formula	case	theory	remark	result
freestanding ZrO₂ membrane with (111) faces and 6 cation layers, derived from the polar oIII polymorph (Pca2_1)	polar along c, both faces bare	r2SCAN+rVV10	not checked against measurements	energy of the crystal that it was cut from relative to the bulk monoclinic (P21/c) phase 34.8 meV per cation; vacuum level at the polarization's positive face minus that at its negative face -1.84 eV
freestanding Hf₀.₅Zr₀.₅O₂ membrane with (110) faces and 8 cation layers, derived from the polar oIII polymorph (Pca2_1)	P along c, Hf and Zr ordered on alternate planes, F substituted for 3 O per 37 Å² on each face, 2 F per O removed	one-shot HSE06 on r2SCAN+rVV10 orbitals and geometries	not checked against measurements	energy of the crystal that it was cut from relative to the bulk monoclinic (P21/c) phase 66.7 meV per cation
freestanding HfO₂ membrane with (001) faces and 6 cation layers, derived from the polar oIII polymorph (Pca2_1)	polar c axis, 1 O replaced by 2 F apiece on each surface per 26 Å² cell, faces labeled by the as-cut polarization	one-shot HSE06 on r2SCAN+rVV10 orbitals and geometries	not checked against measurements	energy of the crystal that it was cut from relative to the bulk monoclinic (P21/c) phase 71.9 meV per cation